r²SCAN+rVV10 predicts that a Pt3Si (110)/SnSe (100) [Pnma] stack (remark: this method failed a lab check: work of separation) has a work per unit area to separate the interface into two free surfaces of 1.30 J m-2.